First-principles data

crystal, symmetry, system, functional, remark, result
the reaction CHNH* → HCN* + H* on Rh(111), -, -, optB88-vdW//rev-vdW-DF2, the same calculation in rev-vdW-DF2 missed its lab check, activation energy (Ea) relative to the adsorbed reactant state 1.22 eV
CH4* → CH3* + H* step on an Ru(0001) surface pre-dosed with 6.9 CH3 per nm², -, 1.02 nm² of surface per periodic cell, harmonic transition-state theory on r²SCAN+rVV10//rev-vdW-DF2, the same calculation in rev-vdW-DF2 missed its lab check on clean surfaces' barriers, "log10 k_fwd (s⁻¹) at 200 °C 4.3; log10 k_fwd (s⁻¹) at 300 °C 5.4; log10 k_fwd (s⁻¹) at 400 °C 6.1; base-10 logarithm of the per-site reverse rate constant in s⁻¹ at 300 °C and unit coverages 8.3; log₁₀ of the reaction probability per gas-surface collision at 300 °C, without blocking by the layer -6.3"
solution-phase equilibrium [Zn(C2H3O2)(H2O)5]⁺ ⇄ [Zn(C2H3O2)(OH)(H2O)3] + H⁺ + H2O (solvent: water), -, "ligand, in any protonation state: acetate", ωB97M-V/SMD//B3LYP-D4 with 12 explicit outer waters, this method missed its lab check; the method's mean absolute error on like measurements is 1.6 log units, pKa value at 25 °C 9.0; standard-state reaction Gibbs free energy (25 °C) 51.1 kJ/mol
Mg/Hf co-substituted wurtzite GaN with cation-site fractions of 25% Mg and 25% Hf, -, "fully relaxed, single Ga24Mg12Hf12N48 SQS, single domain", DFT-PBEsol, the same calculation in r2SCAN+rVV10 missed its lab check, "piezoelectric strain coefficient d33 28.5 pm/V; piezoelectric strain coefficient d31 -9.9 pm/V; piezoelectric strain coefficient d15 -3.6 pm/V; d33,f with in-plane substrate clamping, along c 15.17 pm/V"
cubic CoSi, "P213, cubic", "slip on (001) with slip vector [010], interlayer distance across the slip plane: 1.28 Å", PBEsol on r²SCAN geometries, not checked against measurements, unstable SFE with out-of-plane relaxation only 1822 mJ/m²
nitrogen-on-oxygen substitutional defect in amorphous indium-gallium-zinc oxide (In:Ga:Zn molar ratio of 2:1:2), -, "where the host O had one 1.90 Å bond to Ga and three bonds to Zn of 2.05, 2.05 and 2.05 Å", HSE06 (relaxed in HSE06), "a learned potential made the glass; not checked against measurements, and a related check on crystals missed; one site in one model", charge-state transition level (+1/0) under the CBM -0.39 eV; charge-state transition level (0/−1) under the CBM 0.63 eV; charge-state transition level (+1/−1) referenced to the VBM 2.18 eV; charge-state transition level (+1/0) referenced to the VBM 2.69 eV; charge-state transition level (0/−1) referenced to the VBM 1.66 eV
β-Si3N4(0001) with 6.0 NH2 and 6.0 NH per nm², -, "reaction N-H* + SiMe3(NMe2) → N-SiMe3* + HNMe2 (first ligand exchange), 1.50 nm² cell", r²SCAN+rVV10, this method missed its lab check on barriers, Ea (relative to the adsorbed state) 1.60 eV; transition state energy with respect to the isolated reactants 1.08 eV; backward barrier from the adsorbed products 1.80 eV; overall energy barrier including desorption (largest rise from any state to a later one) 1.60 eV
gas-phase dissociative ionization e⁻ + TiCpF3 → TiCpF2 + F⁺ + 2 e⁻, -, -, PBE0-D3(BJ)//ωB97X-D3(BJ), not checked against measurements, thermochemical threshold at 0 K 22.61 eV
substitutional N on the O site in amorphous In-Ga-O (In:Ga = 2:1), -, "site: O, original bonds: O–Ga 1.87 Å, O–Ga 1.92 Å, O–In 2.24 Å", DFT-r2SCAN, "a learned potential made the glass; not checked against measurements, and a related check on crystals missed; the RPA puts such levels lower in energy; one site in one model; may include the glass's own relaxation", charge-state transition level (+1/−1) under the CBM 0.09 eV
(0001) surface of cobalt with one adatom, -, "reaction Co(Me2amd)2* → Co(Me2amd)2(g) (Me2amd = N,N'-dimethylacetamidinate) at the added Co atom (originally bonded to 3 Co), simulation cell with a 1.31 nm² cross-section parallel to the surface", rev-vdW-DF2//r²SCAN+rVV10, not checked against measurements; a state may be metastable; another spin state is close in energy, etch product desorption energy 3.71 eV
RuAl, Pm-3m, "randomly placed interstitial C atoms, 2.8 per 100 lattice sites", DFT-PBEsol, -, "root mean square deviation (RMSD) of atomic positions from the lattice sites 0.12 Å; largest principal strain against the perfect crystal at equal volume (in any cell, uncertain by up to 2 points) 1.0 %; mean number of aluminum neighbours around an interstitial 2; mean number of ruthenium neighbours around an interstitial 4"
alpha-Al2O3, R-3c, "Se on O's site, net spin 0 μB at charge +2 and 1 μB at charge +1", DD-r²SCAN, one charge is never the lowest (negative U), charge-state transition level (+2/+1) referenced to the VBM 3.33 eV; charge-state transition level (+2/+1) under the CBM 6.82 eV
monoclinic HfO2, "P21/c, monoclinic", "point defect Rh_i, total magnetic moment 1 μB for q = 0 and 0 μB for q = -1", HISS, "one charge is never the lowest (negative U); a lower electronic state was found; one vibration describes it poorly; such barriers missed their lab check, and real ones can be far lower", "classical e⁻ capture barrier (CCD curve crossing, q_initial = 0) 0.05 eV; Marcus-theory energy barrier to electron capture, initial charge 0 0.00 eV"
single Pt adatom on the adsorbate-free Ti-terminated TiN(111) face, -, -, RPBE, the same calculation in r2SCAN+rVV10 missed its lab check on metal adatoms; the slab's magnetism may be an artefact, "adatom adsorption energy E_ads (gas-phase atom as zero, negative if bound) -6.170 eV"
CH3CH(CH3)O/Mo(110), -, -, optB88-vdW//rev-vdW-DF2, the same calculation in rev-vdW-DF2 missed its lab check, "reaction energy to form it from the gases CH4, H2O and H2 0.10 eV"
Si, "Fd-3m, cubic", "ordered alloy formed by replacing 1 out of every 16 Si atoms with In, cell formula Si15In, SG F-43m, charge 0, shear plane (111), shear direction [11-2], other σij = 0", DFT-r2SCAN, -, shear stress based on instantaneous area at a shear strain γ of 21% 6.52 GPa; shear stress based on instantaneous area at a shear strain γ of 24.5% 6.94 GPa; shear stress based on instantaneous area at a shear strain γ of 28% 7.33 GPa; shear stress based on instantaneous area at a shear strain γ of 31.5% 7.52 GPa; shear stress based on instantaneous area at a shear strain γ of 35% 7.44 GPa; shear stress based on instantaneous area at a shear strain γ of 38.5% 7.43 GPa